{"formula": "ordered Ge0.4Si0.6", "sg": "C2/m, monoclinic", "case": "-2.4% equibiaxial strain in (001)", "xc": "PET-OMAD-S (machine-learned potential)", "E_strain [meV per atom]": 10.65, "average in-plane stress (tensile positive) [GPa]": -3.494}